Computed values

crystal; symmetry; theory; remark; effective mass of electrons [mₑ]
Bi2InAg3O6; #12; DFT-PBEsol; doubtful; 0.51
TiZrPbSnO6; #25; LDA+U; doubtful: it relaxed to a cell whose proportions differ from the given one's by over 8%; 0.30